Calculated properties

Fm-3m MgO(100) on Pnma Nd2S3(101) by r2SCAN+rVV10 → interface separation energy 0.432 J/m², minimum distance across the interface d<sub>min</sub> 2.64 Å, dipole-induced potential shift at the interface -0.571 eV
BaSnO<sub>3</sub>(100) on top of orthorhombic BaTiO<sub>3</sub>(100) by r2SCAN+rVV10 → interface separation energy 2.77 J/m², minimum distance across the interface d<sub>min</sub> 1.97 Å, dipole-induced potential shift at the interface -3.09 eV
Na(111) on top of CdCl<sub>2</sub>(0001) by r2SCAN+rVV10 (remark: this method failed a lab check: work of separation) → interface separation energy 0.277 J/m²
SrTiO<sub>3</sub>(100) on top of BaO<sub>2</sub>(001) by r2SCAN+rVV10 → interface separation energy 1.47 J/m², minimum distance across the interface d<sub>min</sub> 2.05 Å, dipole-induced potential shift at the interface 0.897 eV
Ge(110) on top of Sr<sub>3</sub>GeO(100) by r2SCAN+rVV10 → interface separation energy 1.62 J/m², minimum distance across the interface d<sub>min</sub> 2.34 Å, dipole-induced potential shift at the interface 2.58 eV
MgCl<sub>2</sub>(0001) on top of DyCl<sub>3</sub>(001), coincidence cell 2 by r2SCAN+rVV10 → interface separation energy 0.130 J/m², minimum distance across the interface d<sub>min</sub> 3.32 Å, dipole-induced potential shift at the interface 0.0625 eV
CaO(100) on top of SrNiF<sub>6</sub>(10-10) by r2SCAN+rVV10 → interface separation energy 0.783 J/m², minimum distance across the interface d<sub>min</sub> 2.38 Å, dipole-induced potential shift at the interface -3.14 eV
V(110) on top of ZnSe(100) by r2SCAN+rVV10 (remark: this method failed a lab check: work of separation) → interface separation energy 2.27 J/m²